Calculations on LaZnSi$_{2}$ (P2$_{1}$/m, #11) (under uniaxial strain of +0.75% in the [100] direction) with DFT-PBEsol yield a D(E) averaged from about 0.2 eV below to about 0.2 eV above E$_{F}$ of 0.361 states/eV per atom, an elastic strain energy of 0.338 meV atom⁻¹ and a uniaxial stress (+ tensile, − compressive) of 0.644 GPa.

Calculations on Au$_{2}$Sb$_{3}$ (P6$_{3}$/mmc, #194) with DFT-PBEsol yield a density of 10.27 g/cm3, a mean NN distance of 2.851 Å, a cell parameter a of 4.642 Å, a lattice parameter c of 13.15 Å and a mean distance between the Sb site and its first-shell neighbors of 2.917 Å.

Calculations on Ni$_{2}$PdSn (Ama2, #40) (under an applied pressure of 4 GPa) with PET-OMAD-S (machine-learned potential) yield a V/N of 13.3 Å3/atom.

Calculations on SnPt4S7Se3 (P3m1) (at 3 GPa) with rev-vdW-DF2 yield a D(E) averaged from about 0.4 eV below to about 0.4 eV above E$_{F}$ of 0.173 states/eV per atom.